DFT results

Within r²SCAN+rVV10, a free-standing (110) film of 2 cation layers cut from non-polar orthorhombic (Pbcn) Hf0.5Zr0.5O2 (indexed on a 5.0 × 5.7 × 5.2 Å cell, Hf and Zr in alternate planes, bare) (remark: not checked against measurements; the film left that phase as it relaxed, and what it became depends on the search; the k-mesh can miss a band edge) is found to have an IP (average of both sides) of 6.62 eV, an EA (average of both surfaces) of 2.01 eV and a calculated energy gap (counting any surface states) of 4.60 eV.